Calculated properties

Within PBEsol, Sr2IrBiO6 (P-1) (in the Ba2IrBiO6 lattice) is found to have a lowest optical phonon at the zone centre (negative if imaginary) of 52.66 cm⁻¹. LiBaZnF6 (P312) was studied in r2SCAN (remark: doubtful: a missing or small moment may come from starting with too little spin, or none), where its density of states within about 0.2 eV of the Fermi level equals 0.995 states/eV per atom. CsLiCdTe2 (I-4m2) was studied in PBEsol, where its energy of formation equals -0.88 eV per atom. ordered Hf0.5Zr0.5Se1.5Te0.5 (P3m1) (under biaxial strain of +2% in the (0001) plane) was studied in optPBE-vdW, where its density of states within about 0.2 eV of the Fermi level equals 0.148 states/eV per atom, its energy relative to the unstrained cell equals 6.970 meV/atom and its mean in-plane stress, positive in tension equals 2.030 GPa. Within PBEsol, CsMgAs (P4/nmm) (remark: without LO-TO splitting) is found to have a top optical phonon of 283 cm⁻¹. Within PBEsol, ordered Sn0.375Si0.125Ge0.5 (Cm) (at a pressure of 1 GPa) is found to have a density of states within about 0.2 eV of the Fermi level of 0.117 states/eV per atom. Within MACE-MPA-0 (machine-learned potential), LiAuH2 (R-3m) (uniaxial ε_[11-20] = -3%, ε⊥ = 0) is found to have a lowest optical phonon at the zone centre (negative if imaginary) of 224.1 cm⁻¹. TaMoSi2 (Pmm2) was studied in PBEsol, where its bulk modulus equals 202 GPa. SiSe2 (I-42d) was studied in DD-RSH-CAM, where its calculated band gap equals 3.72 eV. In the lab, SiSe2 (phase not stated) shows a band gap of 2.4 eV. Na2MgSbH (P4/mmm) was studied in PBEsol, where its energy of formation equals -0.31 eV per atom. Y2PdAg (Fm-3m) was studied in PBEsol, where its bulk modulus equals 88 GPa. ZnIn3AsSe4 (P1) was studied in PET-OMAD-S (machine-learned potential), where its energy of formation equals -0.47 eV per atom.